Computed values

disilicon hexabromide [R-3, no. 148], 2 GPa
functional: r²SCAN+D3(BJ)
remark: without LO-TO splitting
highest optical phonon frequency at Γ: 574 cm-1

Ra2AuInO4 [P4/mmm]
functional: GGA-PBEsol
remark: without LO-TO splitting
highest optical phonon frequency at Γ: 639 cm-1

Tl2CaCl4 [C2/m, no. 12]
functional: SevenNet-l3i5 (machine-learned potential)
remark: without LO-TO splitting
highest optical phonon frequency at Γ: 216 cm-1

Rb2FrI2Br [Cm, no. 8]
functional: r²SCAN
remark: without LO-TO splitting
highest optical phonon frequency at Γ: 95 cm-1

Al2GaAs3 [C222, no. 21]
functional: GGA-PBEsol
remark: without LO-TO splitting
highest optical phonon frequency at Γ: 377 cm-1

Pd2CaAsP3 [Imm2, no. 44], +1.2% (001) biaxial strain
functional: GGA-PBEsol
remark: without LO-TO splitting
highest optical phonon frequency at Γ: 499 cm-1

Al2Pt2AgLa [Cccm, no. 66]
functional: PET-OMAD-S (machine-learned potential)
remark: without LO-TO splitting
highest optical phonon frequency at Γ: 369 cm-1

CrB-type niobium monoboride, +1.6% (001) biaxial strain
functional: GGA-PBEsol
remark: without LO-TO splitting
highest optical phonon frequency at Γ: 643 cm-1

Pt2YCa [Amm2, no. 38]
functional: GGA-PBEsol
remark: without LO-TO splitting
highest optical phonon frequency at Γ: 213 cm-1

Heusler AlRu2Nb, uniaxial strain ∥ [001]: +1.6%
functional: optB86b-vdW
remark: without LO-TO splitting
highest optical phonon frequency at Γ: 302 cm-1

Au3NbTe4 [P-43m], -3% biaxial strain in the (110) plane
functional: GGA-PBEsol
remark: without LO-TO splitting
highest optical phonon frequency at Γ: 228 cm-1

CoFe7 [Im-3m, no. 229]
functional: GGA-PBEsol
remark: without LO-TO splitting
highest optical phonon frequency at Γ: 335 cm-1

CdAg2SiS3Te [Cm, no. 8]
functional: GGA-PBEsol
remark: without LO-TO splitting
highest optical phonon frequency at Γ: 491 cm-1

LaBaNO [R3m, no. 160], +1% (10-10) biaxial strain
functional: GGA-PBEsol
remark: without LO-TO splitting
highest optical phonon frequency at Γ: 445 cm-1

Sn2Rh [Fm-3m, no. 225], (001) biaxial strain, ε∥ = +2%, ε⊥ = 0
functional: rev-vdW-DF2
remark: without LO-TO splitting
highest optical phonon frequency at Γ: 128 cm-1

Nb2VCN2 [I4/mmm, no. 139]
functional: PET-MAD-S 1.6 (machine-learned potential)
remark: without LO-TO splitting
highest optical phonon frequency at Γ: 786 cm-1

Zn2Pd2La4BC [I4/mmm, no. 139]
functional: HSE
remark: without LO-TO splitting
highest optical phonon frequency at Γ: 788 cm-1

MnCoNiAl [F-43m]
functional: PET-OMat-S (machine-learned potential)
remark: without LO-TO splitting
highest optical phonon frequency at Γ: 323 cm-1

Li3BN2 [P42/mnm], at 15 GPa
functional: GGA-PBEsol
remark: without LO-TO splitting
highest optical phonon frequency at Γ: 1798 cm-1

MgSc2Ba [Fm-3m, no. 225]
functional: GGA-PBEsol
remark: without LO-TO splitting
highest optical phonon frequency at Γ: 181 cm-1

AlNiMoW [F-43m, no. 216]
functional: GGA-PBEsol
remark: without LO-TO splitting
highest optical phonon frequency at Γ: 314 cm-1

PdMg2O4 [Cmmm, no. 65]
functional: WC
remark: without LO-TO splitting
highest optical phonon frequency at Γ: 596 cm-1

CaZrN2 [R-3m]
functional: PET-OMAD-S (machine-learned potential)
remark: without LO-TO splitting
highest optical phonon frequency at Γ: 609 cm-1

NiRbH [Cmcm, no. 63]
functional: HSE
remark: doubtful: the cells may be in different spin or electronic states, so their differences needn't come from the stated change; without LO-TO splitting
highest optical phonon frequency at Γ: 1417 cm-1

AlY5N6 [Cmmm, no. 65]
functional: PET-OMat-S (machine-learned potential)
remark: without LO-TO splitting
highest optical phonon frequency at Γ: 578 cm-1

YHBr2 [P63/mmc]
functional: r²SCAN+D3(BJ)
remark: without LO-TO splitting
highest optical phonon frequency at Γ: 1125 cm-1

InCuPt2 [I4/mmm, no. 139]
functional: GGA-PBEsol
remark: without LO-TO splitting
highest optical phonon frequency at Γ: 200 cm-1

antiperovskite SnCa3O, +2.25% (110) biaxial strain
functional: optPBE-vdW
remark: without LO-TO splitting
highest optical phonon frequency at Γ: 282 cm-1

IrSrGe2 [R-3m, no. 166]
functional: GGA-PBEsol
remark: without LO-TO splitting
highest optical phonon frequency at Γ: 203 cm-1

CuMoNbTi [F-43m, no. 216], +1% (001) biaxial strain
functional: PET-MAD-S 1.6 (machine-learned potential)
remark: without LO-TO splitting
highest optical phonon frequency at Γ: 237 cm-1

AgPt2Ir [Pmmm, no. 47], in the unit cell of IrPt2Cu
functional: HSE
remark: without LO-TO splitting
highest optical phonon frequency at Γ: 245 cm-1

ordered In0.5Al0.5P0.75As0.25 [P-4m2, no. 115], under uniaxial strain of +3% in the [110] direction, other dimensions fixed
functional: PET-MAD-S 1.6 (machine-learned potential)
remark: without LO-TO splitting
highest optical phonon frequency at Γ: 409 cm-1